{"formula": "3C-SiC", "sg": "F-43m", "case": "S on C's site, charge +2, no free-carrier scattering, 1e20 defects/cm³", "xc": "HSE06 (partly with r²SCAN force constants) + T-matrix and Boltzmann transport", "remark": "the same calculation in r2SCAN missed its lab check on dopants that give free carriers", "average phonon-defect scattering rate at 2 THz due to the mass difference only [ns⁻¹]": 0.035, "average phonon-defect scattering rate at 3 THz due to the mass difference only [ns⁻¹]": 0.19, "average phonon-defect scattering rate at 4 THz due to the mass difference only [ns⁻¹]": 0.72, "average phonon-defect scattering rate at 6 THz due to the mass difference only [ns⁻¹]": 5.8, "average phonon-defect scattering rate at 8 THz due to the mass difference only [ns⁻¹]": 30, "average phonon-defect scattering rate at 12 THz due to the mass difference only [ns⁻¹]": 17}